DFT results

Within PBEsol, GaSc3 [Pm-3m] is found to have a Debye temperature from elastic wave velocities of 378.1 K.
omega-niobium (uniaxial strain ε = +1.5% along [1-100]) was studied in r²SCAN, where its unit cell dimension a equals 4.931 angstrom, its c-axis length equals 2.661 angstrom, its mass density equals 8.353 g/cc, its nearest-neighbor distance averaged over all atoms equals 2.661 angstrom, its shortest center-to-vertex distance in the Nb coordination polyhedron equals 2.661 angstrom and its longest Nb bond length in the first coordination shell equals 3.158 angstrom. Experiment gives unstrained Nb (Im-3m) a density of 8.57 g/cm³ (at STP).
Within EV93, Hf2ZrS3Se3 [P3m1] is found to have an electron effective mass m* of 0.64 m_e.
Within r²SCAN, RuFe2Mn [I4/mmm] is found to have a lowest zone-center optical phonon frequency (negative if imaginary) of 107.5 1/cm.